| compound | space group | case | functional | remark | result |
|---|---|---|---|---|---|
| otherwise H-covered 3C-SiC(001)-2×1 | - | reaction CH3* → CH2* + H* (decomposition of an adsorbed fragment; the group's H moves to a surface Si atom that is bonded to its site) at the two atoms of one dimer (Si-CH3 and bare Si), 1.52 nm² cell | transition-state theory on RPBE//r²SCAN+rVV10 | r2SCAN+rVV10 missed its lab check on barriers | common logarithm of the reaction rate constant over the barrier (s⁻¹) at T = 1100 °C 5.8; common logarithm of the reaction rate constant over the barrier (s⁻¹) at T = 1350 °C 7.0; common logarithm of the reaction rate constant over the barrier (s⁻¹) at T = 1600 °C 7.9 |
| zinc-blende ZnS(110), with one H2S for each top Zn, a third of them split into SH and H | - | band of the antisymmetric deformation of CH3 bonded to Si (6 modes per cell) at the reacting site after the step S-H* + SiMe3(NMe2) → S-SiMe3* + HNMe2, 1.2 nm² cell | r²SCAN+rVV10 | the product may have lower forms | ν̃_harm of the band's lowest-wavenumber component 1416 cm-1; ν̃_harm of the band's highest-wavenumber component 1452 cm-1; harmonic wavenumber for polarization perpendicular to the surface 1439 cm-1; ω_harm (E ∥ surface) 1434 cm-1 |
| reaction 3 HfBr4(g) + 4 NH3(g) → Hf3N4(s) + 12 HBr(g) | - | - | RPBE//rev-vdW-DF2 | this method missed its lab check, putting depositions too far uphill | ΔE_elec of reaction 10.63 eV; ΔG_rxn (200 °C, each gas at 1 bar) 6.78 eV; ΔG_rxn (300 °C, each gas at 1 bar) 6.25 eV; ΔG_rxn (400 °C, each gas at 1 bar) 5.72 eV |
| single Cd adatom on freestanding graphene with a four-atom hole (one C and its three neighbours) passivated by one H per rim atom (6 rim atoms) | - | adsorbed state, relaxed | r²SCAN+rVV10 | - | minimum Cd–H distance 3.29 Å |
| wurtzite GaN | P63mc | Sc on Ga's site next to interstitial N, charge -1, C1 symmetry, local vibrational mode: the 3rd highest of 5 | r2SCAN meta-GGA | the structure may be metastable in r2SCAN; may lie within the host's longitudinal optical band | ν_harm 768 cm-1; harmonic vibrational frequency with the defect's ¹⁴N replaced by ¹⁵N 764 cm-1; harmonic vibrational wavenumber after ¹⁴N → ¹⁵N isotopic substitution of one N atom 1.45 Å from the defect's N 755 cm-1 |
| SiH3Cl adsorbate on a Sc/Si-terminated ScSi(010) slab (bulk axes c < a < b) | - | - | rev-vdW-DF2 | some starts fell apart, so it may be short-lived | shortest Si_ads–Si_surf distance 2.53 Å; minimum adsorbate–surface Si–Sc distance 2.79 Å; minimum adsorbate–surface H–Sc distance 2.17 Å; longest Si–H bond in the adsorbed species 1.71 Å; length of the Si–Cl bond in the adsorbed state 2.15 Å |
| gaseous Zn(dmae) | - | name: (2-dimethylaminoethoxo)zinc | G0W0@ωB97X-D3(BJ)//ωB97X-D3(BJ) | not checked against measurements | vertical ionization energy from occupied level 25 (counted from the HOMO, degenerate levels as one) 28.7 eV; vertical ionization energy from occupied level 26 (counted from the HOMO, degenerate levels as one) 29.6 eV |
| aqueous Si-O scission with H2PO4⁻ as the etching species (Si(OSiH3)(OH)F-OSiH3 cluster for SiO2) | - | microsolvated by 3 extra waters, 1 mol/L etchant, associative route | ωB97M-V/C-PCM//B3LYP-D4 | this method missed its lab check; the change with temperature is unreliable | log10 of the per-bond transition state theory rate in s⁻¹ at 80 °C in 1 M etchant 6.4; log10 of the per-bond transition state theory rate in s⁻¹ at 160 °C in 1 M etchant 5.6 |
| amorphous mixed oxide of indium, gallium and zinc in the atomic proportions 3:1:1 | - | Ga atom (bonded to 5 O; 3.82 Å from the defect) at an O vacancy holding two H (charge 0; as two H on metals; the missing O was bonded to 1 In and 2 Ga; nearest metals Ga at 2.0 Å, Ga at 2.2 Å, In at 2.7 Å, In at 3.4 Å and In at 3.6 Å) | r2SCAN meta-GGA | such values missed their lab check; a learned potential made the glass; the sign means little, as η is near 1 | C_Q(⁷¹Ga) 17.6 MHz; EFG asymmetry parameter η 0.91 |
| the reaction CH3CH* → CH3C* + H* on Al-terminated D023-ZrAl3(110) | - | - | harmonic transition-state theory on optB88-vdW//rev-vdW-DF2 | the same calculation in rev-vdW-DF2 missed its lab check on barriers | lg(k_fwd/s⁻¹) at 200 °C 1.9; lg(k_fwd/s⁻¹) at 300 °C 3.9; lg(k_fwd/s⁻¹) at 400 °C 5.3; log10 k_b (s⁻¹ per site, unit coverages) at 300 °C 7.5 |
| TiN | Fm-3m | one C atom captured by the N monovacancy, relative to the defect-free crystal, C adjacent to 6 Ti, CH4 as C source and H2 as by-product, pure N as reservoir for the removed N | PBEsol on rescaled r²SCAN geometries | not checked against measurements | solution energy without ZPE correction 3.12 eV; zero-point-corrected dissolution energy (zero-point term from r²SCAN) 2.59 eV |
| inverse spinel Zn2SnO4 | P4122 | Ba dopant on a Zn site (Ba_Zn), substitutional on Wyckoff letter c (multiplicity 4), oxygen coordination number 4, mean neighbour distance 1.99 Å | r²SCAN with HSE06 band edges | - | highest stable charge state 1 e; minimum stable charge state 0.00 e |